With kinetic Monte Carlo on r2SCAN (VASP), we obtain for O/Pd(111) after exposure to 1 L of O₂ at 450 K an O coverage of 0.03 ML.
Calculations on a Σ5(210) grain boundary in Mo with S for its tight atom with r2SCAN yield a grain boundary segregation energy per defect of -2.71 eV, a grain boundary formation energy of 0.29 J m-2, an excess volume per unit grain boundary area of 0.935 Å and a grain boundary specific resistivity of 1.265 fΩ m².